{"compound": "TiMo", "space_group": "Pm3̄m", "method": "PET-OMat-S (machine-learned potential)", "cell volume per atom [Å^3/atom]": 15.8}